DFT results

Calculations on dinickel germanide(010) [Pnma] (3.8 Å thick) with SevenNet-l3i5 (machine-learned potential) yield a surface formation energy of 1.36 J/m².
With DFT (PBE), we obtain for MoSiC₂(112̄0) [R3m] (6.2 Å thick) a surface formation energy of 1.84 J/m².
Calculations on the (10-11) surface of trigonal Te [P3121] (18.9 Å film) with DFT (PBE) (remark: doubtful: the cells may differ in a second way, such as a distortion that only some of them made, so their differences needn't come from the stated change) yield a surface formation energy of 0.25 J/m².
With DFT (PBEsol), we obtain for MoRuGe₂(100) [P2₁] (14.7 Å thick) a surface formation energy of 2.28 J/m².